First-principles data

ZrMoSi4C6 (space group Pmm2)
functional: HSE06
N(E) within ~0.4 eV of E_F: 0.113 states/eV per atom

AgF2H (space group R-3m)
functional: PBEsol
computed E_g (direct): 1.407 eV

Co4Ni5Pt (space group Amm2)
functional: SOGGA11
magnetization M: 1.00 μ_B/atom

LaZrNO2 (space group Pmma, no. 51), with the lattice vectors of LaTiNO2
functional: LAK
m_e*: 0.52 m0

Nb3Ru5Cu4 (space group Pmmm, no. 47)
functional: MACE-MPA-0 (machine-learned potential)
G_VRH: 74.13 GPa
aggregate Young's modulus Y (VRH): 201.3 GPa
Poisson's ratio (Voigt–Reuss–Hill average): 0.358
longitudinal sound speed in the polycrystalline material: 5.742 km s⁻¹
S-wave velocity of the polycrystalline material: 2.703 km s⁻¹
Debye temperature derived from elastic moduli: 374.4 K

Li2CsAsI6 (space group R-3, no. 148)
functional: PBEsol
bulk elastic modulus: 11 GPa

Ca4HgSe5 (space group R-3m)
functional: r2SCAN
hole effective mass m_h* harmonically averaged over directions: 0.496 m0

rock salt indium phosphide, +2.4% uniaxial deformation along [110], cell otherwise fixed
functional: LDA
N(E) within ~0.2 eV of E_F: 0.556 states/eV per atom
mean carrier speed at the Fermi energy: 7.449 10⁵ m/s
E(ε) − E(0): 4.748 meV/atom
uniaxial tensile stress (negative in compression): 2.965 GPa